First-principles data

## rhombohedral Al4Pt3Rh (R3), neutral V_{Al} defect (next to 6 Al, 6 Pt and 1 Rh), periodic cell with 32 atoms
r²SCAN+SOC results
density of states within about 0.4 eV of the Fermi level: 0.408 states/eV per atom

## tetragonal In3Sr4Zn (P4/mmm), (110) surface, film 5.6 angstroms in thickness
HSE results
remark: doubtful
density of states within about 0.2 eV of the Fermi level: 0.606 states/eV per atom

## monoclinic Cu3S2Tl (C2/m), (100) surface, film 13.3 angstroms in thickness
r²SCAN results
surface energy: 0.56 J/m2

## rhombohedral BiCd2O6Y (R3), neutral V_{Cd} defect (site 2 of 2), periodic cell with 30 atoms
DD-r²SCANH results
calculated gap between filled and empty levels: 2.029 eV
net spin moment of the cell: 2 μB
largest spin moment on one atom: 0.631 μB

## La2SnI2 (R-3m), Y substituting for La, 1 in 14
r²SCAN+D3(BJ) results
calculated widest gap near the Fermi level: 0.441 eV
calculated gap between filled and empty levels: 0.441 eV

## MoAl5 (P6322), V substituting for Mo, 1 in 6
r²SCAN results
lattice constant a: 4.865 Å
lattice constant c: 8.839 Å
mean distance from the doped site to its 12 nearest neighbours: 2.759 Å
change in volume per atom: -0.233 %

## V3Fe2 (P4/mmm), (110) surface, 8.1 Å film
GGA-PBEsol results
density of states within about 0.2 eV of the Fermi level: 1.061 states/eV per atom
spin polarisation near the Fermi level: 0.18 %
largest spin moment on one atom: 0.380 μB

## IrMoTaTi, (110)-oriented film, ~9 Å thick, outermost Ir replaced by Ni
GGA-PBEsol results
calculated band gap: 0.00 eV

## hexagonal ScZn2 (P6/mmm), (11-20) surface, film 10.7 angstroms in thickness
DFT-LDA results
density of states within about 0.2 eV of the Fermi level: 1.066 states/eV per atom

## edgarite (Nb3FeS6) (P6322)
HISS results
largest spin moment on one atom: 1.894 μB
measured: ordered moment 3.8 μB (for Fe, 4.2 K)

## Pt2Sn3 (P63/mmc), Pb substituting for Pt, 25% Pb
TM results
density of states within about 0.4 eV of the Fermi level: 0.401 states/eV per atom

## tetragonal MnO2 (I4/m), (110) surface, film 6.9 angstroms in thickness
GGA-PBEsol results
remark: not the ground state
largest spin moment on one atom: 2.561 μB

## cubic CRu3Zr (Pm-3m), Ta_{Zr} defect, sublattice concentration 1/8
r²SCAN-L results
remark: doubtful: it includes the strain energy of another functional's geometry
substitution energy: 0.96 eV

## monoclinic AlGa2Te3 (C2/m), neutral V_{Te} defect (next to 3 Ga), periodic cell with 36 atoms
rVV10 results
calculated widest gap near the Fermi level: 0.635 eV
calculated gap between filled and empty levels: 0.635 eV

## NiAgCu2 (I4/mmm), (100) surface, 5.6 Å film
PBEsol+DMFT results
largest lasting moment of a d shell in the paramagnet: 0.663 μB
largest instantaneous moment of a d shell: 1.004 μB
mass enhancement of the quasiparticles: 3.140

## orthorhombic C3Mg2 (Pnnm), Zn_{C} defect (2-fold site), sublattice concentration 1/24
N12 results
remark: doubtful: the moment doesn't fit the electron count, so bands are partly filled on this k-mesh
net spin moment of the cell: 1.861 μB
largest spin moment on one atom: 0.181 μB